Simulation summary

[one-shot HSE06 on r2SCAN+rVV10 orbitals and geometries] free-standing (110) slab of tetragonal (P42/nmc) HfO2 with 6 cation layers, symmetry-constrained bare 1×2 slab, indexed to a 3.6 × 3.6 × 5.2 Å cell (remark: not checked against measurements; keeps its phase only while its symmetry is held; the k-mesh can miss a band edge): EA (bulk band edge, mean of both faces) = 2.94 eV
[one-shot HSE06 on r2SCAN+rVV10 orbitals and geometries] isolated slab with 8 metal-atom layers built from bulk ferroelectric Pca21 ZrO2 in the (011) orientation, P_s along c, 1 × (OH⁻ on the + face, H⁺ on the − face) adsorbed per cell of area 38 Å² (remark: not checked against measurements; sensitive to the arrangement of H; the k-mesh can miss a band edge): E_ea relative to the bulk conduction-band edge (positively polarised face) = 2.40 eV, E_vac − E_CBM(bulk) at the negative polar face = 1.26 eV
[r2SCAN+rVV10] free-standing (100) slab of tetragonal (P42/nmc) Hf0.5Zr0.5O2 with 8 cation layers, Miller indices referred to a 3.6 × 3.6 × 5.2 Å cell, alternating Hf and Zr planes, 4 H2O adsorbed per 37 Å² cell on each surface (remark: not checked against measurements; some molecules are loosely bound and turn easily; sensitive to the arrangement of H; the k-mesh can miss a band edge): EA (bulk band edge, mean of both faces) = 2.56 eV